With DFT-PBEsol, we obtain for Mg₅Zn (P-6m2) a calculated band gap of 0.00 eV.

With HSE12s, we obtain for the (010) surface of IrRh₂In₃ (Cmmm) (19.7 Å thick film) a work function φ of 4.65 eV.